DFT results

| Formula | Space group | Method | Enthalpy of formation [eV/atom] | observed |
|---|---|---|---|---|
| CaPdTe | No. 186 | r2SCAN meta-GGA | -1.21 | - |
| Rb₂TcI₅Br | No. 107 | r²SCAN+rVV10 | -0.99 | - |
| SrAsF₅ | No. 57 | r2SCAN meta-GGA | -3.09 | - |
| ZrVTe4 | P2/m | r²SCAN+rVV10 | -0.73 | - |
| YRh₂In | No. 123 | r2SCAN meta-GGA | -0.82 | - |
| C15H16N4O2 | Cc | r²SCAN+rVV10 | -0.16 | - |
| La₄Sb₂O | No. 139 | r²SCAN+rVV10 | -1.75 | - |
| Li2CeCmMo4O16 | P-4 | r²SCAN+U | -2.48 | - |
| FeAl₄O₇ | No. 63 | r²SCAN+U | -3.00 | - |
| Ti2RhAl | F-43m | r2SCAN meta-GGA | -0.66 | - |
| K3AuBr2 | I4/mmm | r²SCAN+rVV10 | -1.36 | - |
| CaAgZn | No. 44 | r2SCAN meta-GGA | -0.30 | - |
| Ni2PdPt | P4/mmm | r2SCAN meta-GGA | -0.05 | - |
| Nb3Rh | Pm-3n | r2SCAN meta-GGA | -0.32 | - |
| HfCu₂Au₈ | No. 12 | r2SCAN meta-GGA | -0.20 | - |
| LiCuMgF₆ | No. 102 | r2SCAN meta-GGA | -2.75 | - |
| Au4Zn5Al | C2/m | r2SCAN meta-GGA | -0.19 | - |
| FrAmCl3 | I4/mcm | r²SCAN+rVV10 | -2.45 | - |
| Ba4Mg3In2 | C2/m | r2SCAN meta-GGA | -0.27 | - |
| Fe₃Co | No. 74 | r2SCAN meta-GGA | -0.10 | - |
| Rb2SnAs2S6 | P-3 | r²SCAN+rVV10 | -0.75 | - |
| K₂Mn(SO₄)₂·2H₂O | No. 2 | r²SCAN+U | -1.73 | K2Mn(SO4)2(H2O)2 (phase not stated): formation enthalpy = -743.7 kcal/mol (298 K) |
| LiYbFeF₆ | No. 2 | r²SCAN+U | -3.38 | - |
| CoMnGaSe₄ | No. 91 | r2SCAN meta-GGA | -0.58 | - |
| Ag₂NiNpO₆ | No. 148 | r²SCAN+U | -1.49 | - |
| CsSc₂Br₆ | No. 12 | r²SCAN+rVV10 | -1.92 | - |
| NaIn(IO₃)₄ | No. 14 | r²SCAN+rVV10 | -0.77 | - |
| La₁₁Mg₉Co₄ | No. 65 | r2SCAN meta-GGA | -0.05 | - |
| NaHoPd₆O₈ | No. 200 | r2SCAN meta-GGA | -1.28 | - |
| C₁₂H₁₈ClNO₂ | No. 4 | r²SCAN+rVV10 | -0.27 | - |
| Hf₂ZnIn | No. 123 | r2SCAN meta-GGA | -0.20 | - |
| YNi₂RhGa₄ | No. 166 | r2SCAN meta-GGA | -0.56 | - |